Compound, Space group, System, Theory, Result
RbZnInCl6, P312, on the lattice of CsZnInCl6, optPBE-vdW, VRH shear modulus G 6.18 GPa; polycrystalline Young's modulus (Hill) 16.12 GPa; C11 32.64 GPa; C12 14.92 GPa; C13 7.22 GPa
Ga4B3Sb7, R3, -, MACE-MPA-0 (machine-learned potential), VRH shear modulus G 28.05 GPa; polycrystalline Young's modulus (Hill) 73.26 GPa; C11 106.1 GPa; C12 44.82 GPa; C13 37.67 GPa; C33 113.4 GPa
Hf₃Pd₂Al₃, No. 189, -, PET-MAD-S 1.6 (machine-learned potential), VRH shear modulus G 62.12 GPa; polycrystalline Young's modulus (Hill) 160.1 GPa; C11 198.7 GPa; C12 81.75 GPa; C13 102.0 GPa; C33 166.9 GPa
C6H14N4O4Se2, P-1, -, rVV10, VRH shear modulus G 5.15 GPa; polycrystalline Young's modulus (Hill) 13.63 GPa; ν (Hill average) 0.322
Ti2Ni3Si4, P-3m1, -, MACE-MPA-0 (machine-learned potential), VRH shear modulus G 41.20 GPa; polycrystalline Young's modulus (Hill) 112.0 GPa; C11 193.4 GPa; C12 90.01 GPa; C13 108.1 GPa; C33 195.3 GPa
Ga₄AlBAs₆, No. 156, on the lattice of Ga4AlBP6, DFT-PBEsol, VRH shear modulus G 47.37 GPa; polycrystalline Young's modulus (Hill) 126.5 GPa; C11 194.6 GPa; C12 89.90 GPa; C13 87.32 GPa
Y₆Cu₄AgAu, No. 139, -, MACE-MPA-0 (machine-learned potential), VRH shear modulus G 34.19 GPa; polycrystalline Young's modulus (Hill) 88.34 GPa; C11 118.2 GPa; C12 43.72 GPa; C13 51.09 GPa; C33 108.7 GPa
CaAuO₂, No. 65, on the lattice of SrAuO2, SevenNet-0 (machine-learned potential), VRH shear modulus G 26.79 GPa; polycrystalline Young's modulus (Hill) 70.11 GPa; ν (Hill average) 0.308; polycrystalline P-wave velocity 3.755 km s⁻¹; S-wave velocity of the polycrystalline material 1.976 km s⁻¹; Debye temperature from elastic wave velocities 259.6 K
Co₂ScO₆, No. 162, -, PET-OMat-S (machine-learned potential), VRH shear modulus G 72.04 GPa; polycrystalline Young's modulus (Hill) 188.2 GPa; C11 267.4 GPa; C12 126.2 GPa; C13 119.6 GPa; C33 206.6 GPa
Ca₂Al₂Te₅, No. 164, -, PET-MAD-S 1.6+D3(BJ) (machine-learned potential), VRH shear modulus G 15.31 GPa; polycrystalline Young's modulus (Hill) 39.46 GPa; C11 57.11 GPa; C12 24.32 GPa; C13 16.29 GPa; C33 53.72 GPa
Pt₃Ni₄, No. 146, -, PET-OMat-S (machine-learned potential), VRH shear modulus G 74.01 GPa; polycrystalline Young's modulus (Hill) 198.8 GPa; C11 329.1 GPa; C12 162.8 GPa; C13 142.1 GPa; C33 343.4 GPa
Cd₂Zn₃Se₃Te₂, No. 160, -, SevenNet-0 (machine-learned potential), VRH shear modulus G 14.93 GPa; polycrystalline Young's modulus (Hill) 40.23 GPa; C11 65.39 GPa; C12 32.49 GPa; C13 30.75 GPa; C33 77.48 GPa
Zr₂SnSe₆, No. 162, -, rev-vdW-DF2, VRH shear modulus G 16.93 GPa; polycrystalline Young's modulus (Hill) 43.02 GPa; C11 87.11 GPa; C12 26.94 GPa; C13 15.18 GPa; C33 31.35 GPa
Sn₂Cr₃S₈, No. 12, -, MACE-MPA-0 (machine-learned potential), VRH shear modulus G 28.08 GPa; polycrystalline Young's modulus (Hill) 71.99 GPa; ν (Hill average) 0.282; polycrystalline P-wave velocity 4.832 km s⁻¹; S-wave velocity of the polycrystalline material 2.664 km s⁻¹; Debye temperature from elastic wave velocities 320.5 K
lithium zinc germanate (Li₂ZnGeO₄), No. 121, -, SevenNet-l3i5 (machine-learned potential), VRH shear modulus G 42.74 GPa; polycrystalline Young's modulus (Hill) 110.7 GPa; C11 135.6 GPa; C12 91.99 GPa; C13 68.01 GPa; C33 104.1 GPa
BaSrHgGe, No. 216, -, BEEF-vdW, VRH shear modulus G 19.41 GPa; polycrystalline Young's modulus (Hill) 47.49 GPa; C11 57.16 GPa; C12 14.31 GPa; C44 18.17 GPa; ν (Hill average) 0.223